Computed values

crystal	symmetry	system	method	remark	result
4H-ZnS	-	Pt atom occupying a Zn lattice site (Pt_{Zn}) (site 1 of 2), site fraction 1/16	HSE	doubtful	total magnetization of the cell 2 μB
triclinic Sn3Ge2S5Se5	P1	P atom occupying a S lattice site (P_{S}) (site 2 of 5), site fraction 1/10	DFT-LDA	doubtful	total magnetization of the cell 0.500 μB; maximum local spin moment 0.205 μB
trigonal HgZn3Se4	P3m1	Ag atom occupying a Hg lattice site (Ag_{Hg}), site fraction 1/4	r²SCAN	doubtful: the moment doesn't fit the electron count, so bands are partly filled on this k-mesh	total magnetization of the cell 0.556 μB; maximum local spin moment 0.095 μB
β-Al2TiO5	Cmcm	Ni atom occupying an Al lattice site (Ni_{Al}), 12.5% Ni doping	GGA-PBEsol	-	total magnetization of the cell 1 μB; maximum local spin moment 0.726 μB
ZnAl4GeN6	Cm	C substituting for N (site 4 of 4), 1 in 18	rVV10	-	total magnetization of the cell 0.998 μB; maximum local spin moment 0.293 μB
orthorhombic CaMg2MnSe4	Fmmm	neutral Mg vacancy (V_{Mg}), 32-atom supercell	MS0	-	total magnetization of the cell 2 μB; maximum local spin moment 4.382 μB
HfIrRh2	P4/mmm	Co substituting for Rh, 1 in 16	r²SCAN+rVV10	doubtful	total magnetization of the cell 1.424 μB; maximum local spin moment 1.738 μB
trigonal BaFeO6I	P312	neutral O vacancy (V_{O}), 27-atom supercell	r²SCAN	not the ground state	total magnetization of the cell 15 μB; maximum local spin moment 4.012 μB
orthorhombic TiClI2	Cmcm	neutral Ti vacancy (V_{Ti}), 32-atom supercell	r²SCAN+D3(BJ)	-	total magnetization of the cell 3.999 μB; maximum local spin moment 0.968 μB
hexagonal KZnSb	P-6m2	Li atom occupying a Zn lattice site (Li_{Zn}), site fraction 1/8	GGA-PBEsol	doubtful	total magnetization of the cell 0.287 μB; maximum local spin moment 0.031 μB
orthorhombic NaScP2S6	Fdd2	I atom occupying a S lattice site (I_{S}) (site 2 of 3), site fraction 1/24	r²SCAN	-	total magnetization of the cell 1 μB; maximum local spin moment 0.220 μB
In2Al5As7	Cm	neutral In-on-As antisite (site 7 of 7), 42-atom cell	GGA-PBEsol	doubtful	total magnetization of the cell 0.460 μB; maximum local spin moment 0.051 μB
monoclinic Sr2InNbO6	P21/c	Zr atom occupying a Nb lattice site (Zr_{Nb}), site fraction 1/4	SOGGA	doubtful: the moment doesn't fit the electron count, so bands are partly filled on this k-mesh	total magnetization of the cell 0.867 μB; maximum local spin moment 0.073 μB
ZnTe	F-43m	P substituting for Zn, 1 in 16	r²SCAN	doubtful	total magnetization of the cell 1 μB; maximum local spin moment 0.280 μB
monoclinic Na2ZnO2	P21/c	neutral Na vacancy (V_{Na}) (site 1 of 2), 40-atom supercell	GGA-PBEsol	doubtful: the moment doesn't fit the electron count, so bands are partly filled on this k-mesh	total magnetization of the cell 0.618 μB; maximum local spin moment 0.112 μB
monoclinic GaAl2P2As	Cm	neutral P vacancy (V_{P}) (next to 2 Al and 2 Ga), 36-atom supercell	GGA-PBEsol	doubtful	total magnetization of the cell 0.092 μB; maximum local spin moment 0.009 μB